Q: What does HSE give for the (P_C–Mg_Si) defect complex in 4H-CSi (remark: another spin is within 0.1 eV)?
A: The net spin moment at charge +2 is 3 μB and the net spin moment at charge +1 is 2 μB.

Q: What does HSE give for the (Nb_Hf–Lu_Hf) defect complex in monoclinic HfO2 in P21/c?
A: The net spin moment at charge +1 is 1 μB, the net spin moment at charge 0 is 0 μB, the net spin moment at charge -1 is 1 μB and the net spin moment at charge -2 is 2 μB.

Task: estimate the HSE result for the Zn_In defect in bixbyite In2O3.
Answer: net spin moment at charge 0 1 μB and net spin moment at charge -1 0 μB

Task: estimate the HSE result for the (Cu_i–Ca_Al) defect complex in alpha-Al2O3 in R-3c (remark: the host may rearrange around Ca_Al–Cu_i(-2)).
Answer: net spin moment at charge -2 0 μB

Q: What does HSE give for the (Mg_Zr–Ga_Zr) defect complex in monoclinic O2Zr (remark: the host may rearrange around Ga_Zr–Mg_Zr(0))?
A: The net spin moment at charge 0 is 1 μB.

Q: What does HSE give for the (H_i–Al_Si) defect complex in α-quartz O2Si (remark: Al_Si–H_i(-2) is lower with its parts further apart)?
A: The net spin moment at charge -2 is 0 μB.

Q: What does HSE give for the (Si_i–Al_Si) defect complex in c-Si (remark: Al_Si–Si_i(+2) has rearranged away from the named sites)?
A: The net spin moment at charge +2 is 1 μB.

Q: What does HSE give for the (V_Ga–Mn_Ga) defect complex in wurtzite GaN?
A: The net spin moment at charge -2 is 3 μB and the net spin moment at charge -3 is 4 μB.

Task: estimate the HSE result for O vacancy in HfZrO4 in Pc (an ordered alloy).
Answer: net spin moment at charge +2 0 μB, net spin moment at charge +1 1 μB, net spin moment at charge 0 0 μB, net spin moment at charge -1 1 μB and net spin moment at charge -2 0 μB